First-principles data

orthorhombic AgCsSiAs2 in Cmme
functional: r2SCAN+rVV10
nearest neighbours (Si–As): 2.37 Å
nearest neighbours (Ag–As): 2.49 Å
nearest neighbours (Cs–As): 3.72 Å

RaAgAmTe3 in Cmcm
functional: r2SCAN+rVV10
formation energy: -1.33 eV/atom